With HISS, we obtain for BiSnAg2In in C2/m an atomic volume of 25.3 Å³ per atom.
Calculations on Sc2CoRh3Sn2 in Fmmm (+3% uniaxial strain along [100]) with r2SCAN yield a near-Fermi-level density of states (DOS, window half-width ≈ 0.2 eV) of 0.492 states/eV per atom, a total energy per atom referenced to zero strain of 5.081 meV per atom and a uniaxial stress (tension positive) of 3.696 GPa.